Computed values

monoclinic ZrO2, N_{O}–Sc_{Zr}, charge -1, spin 1/2, on the O site with 4 Zr at a mean 2.21 Å, about C1 symmetry, nucleus: Zr with 6 O at 2.09 to 2.25 Å and 1 N at 2.21 Å, 2.21 Å from the atom with the most spin
functional: HSE
remark: this charge is never the stable one; the isotropic part lacks core polarization
anisotropic component (A∥ − A_iso)/2 of the ⁹¹Zr hyperfine tensor: 0.70 MHz